Formula & Symmetry & System & Theory & Remark & Result \\
\hline
cubic TiN (titanium(III) nitride) & Fm$\bar{3}$m, No. 225 & step B, running along a close-packed row and exposing a triangular microfacet, on the titanium-terminated (111) surface, unreconstructed, step height one layer, (332) vicinal with 13.8 Å terraces, most stable edge termination (PBEsol, chemical potentials midway between pure-element limits), minimum-coordination atom Ti with 3 neighbours, 0.67 extra N atoms per period beyond the crystal and its terraces & r²SCAN+rVV10 on rescaled PBEsol geometries & this method missed its lab check; run without spin, though a magnetic state lies lower; the unreconstructed terrace may be unstable against steps & step energy per repeat unit at the midpoint of the pure-element chemical potential limits -631 meV; ledge energy per unit length at the centre of the chemical potential window set by the pure elements -210.8 meV/Å; step formation energy per period in the Ti-rich limit (μ_Ti of pure Ti) 733 meV; step formation energy per period in the N-rich limit (μ_N of pure N) -1995 meV \\
WSi$_2$ (tungsten silicide) & - & [3$\bar{3}$1]-oriented step edge on the (110) face, C11b structure, unreconstructed, monolayer step, from the vicinal (5 4 $\bar{3}$) surface with 10.2 Å terraces & r²SCAN+rVV10 on rescaled PBEsol geometries & this method missed its lab check & formation energy per step-edge period 1056 meV; step line energy 134.6 meV/Å \\
Co & P63/mmc & step along [-12-10] on the (10-10) surface, unreconstructed, terrace ending in a close pair of planes, one layer high, from the vicinal (30-31) surface with terraces 11.9 Å wide, second lowest-energy edge termination in PBEsol, whose least coordinated atom is Co with 6 neighbours & r²SCAN+rVV10 on rescaled PBEsol geometries & this method missed its lab check & formation energy per step-edge period 637 meV; step line energy 258.3 meV/Å \\
cubic W (wolfram) & Im$\bar{3}$m, No. 229 & step edge parallel to [01$\bar{1}$] (vicinal tilt toward (111)) between (211) terraces, vicinal model: unreconstructed (855), single-height steps, terrace width = 11.8 Å & r²SCAN+rVV10 on rescaled PBEsol geometries & this method missed its lab check; not converged with the slab's thickness or the k-mesh; run without spin, though a magnetic state lies lower; depends on the convention for the terraces' area, here their perpendicular projection & formation energy per step-edge period 478 meV; step line energy 106.7 meV/Å \\
cubic Rh (metallic rhodium) & Fm$\bar{3}$m, No. 225 & [1$\bar{1}$2]-oriented step edge on the (110) face, vicinal model: unreconstructed (5 3 $\bar{1}$), single-height steps, terrace width = 4.4 Å & LDA on rescaled PBEsol geometries & the same calculation in r2SCAN+rVV10 missed its lab check & formation energy per step-edge period 337 meV; step line energy 73.3 meV/Å \\
cubic Pt (platinum) & Fm$\bar{3}$m, No. 225 & [011]-oriented step edge on the (100) face, vicinal model: unreconstructed (5 $\bar{1}$ 1), single-height steps, terrace width = 6.9 Å & LDA on rescaled PBEsol geometries & the same calculation in r2SCAN+rVV10 missed its lab check; not converged with the slab's thickness or the k-mesh & formation energy per step-edge period 66 meV; step line energy 23.9 meV/Å \\